Calculated properties

[r²SCAN+U+rVV10] Cl₅HRb₂V₂ (space group Amm2, No. 38): volume = 25 Å³/atom
[DFT (r2SCAN)] O₂Te (space group P4₁2₁2, No. 92): density = 5.05 g/cm³, energy above competing phases = -64 meV/atom, cohesive energy = 3.71 eV/atom; vs lab value: density = 5.9 g/cm³ (paratellurite, single crystal, 293 K), cohesive energy = 3.57 eV per atom (heats of formation)
[r²SCAN+U+rVV10] Br₃Fe₂N (space group Immm, No. 71): volume = 25 Å³/atom
[DFT (r2SCAN)] Fe₂H₄Y (space group I4₁/a, No. 88): largest atomic moment = 2.53 μB, magnetisation = 1.02 T, size of the spin polarisation at Fermi level = 45 %, lead of parallel spins over the best other order = 117 meV per magnetic atom; vs lab value: Fe2H4Y (phase not stated): saturation moment per atom = 0.523 μB (4.2 K, nominal hydrogen content)
[r²SCAN+rVV10] BiCl₆K₃ (space group P4₂/m, No. 84): formation energy = -1.9 eV/atom
[hybrid DFT (HSE06)] AlFO₄S (space group P2₁2₁2₁, No. 19): net magnetic moment = 0.0 μB/atom
[DFT (r2SCAN)] GeTeTh (space group Pnma, No. 62): volume = 28 Å³/atom
[DFT (r2SCAN)] BRuW (space group Cmcm, No. 63): largest atomic moment = 0.56 μB, magnetisation = 0.00 T, size of the spin polarisation at Fermi level = 0.0 %, lead of parallel spins over the best other order = -4 meV per magnetic atom
[DFT-PBE] CsRbCuP (space group Amm2): theoretical band gap = 0.8 eV
[DFT (r2SCAN)] AlFe₃O₆ (space group R3m, No. 160): theoretical band gap = 0.2 eV
[DFT (r2SCAN)] Ba₂Cu₂O₅ (space group Pmmm, No. 47) (remark: the magnetic order is undecided): largest atomic moment = 0.17 μB, magnetisation = 0.06 T, size of the spin polarisation at Fermi level = 58 %, lead of parallel spins over the best other order = 2.9 meV per magnetic atom
[DFT-PBE] Ca2IrN3 (space group I4mm): net magnetic moment = 0.0 μB/atom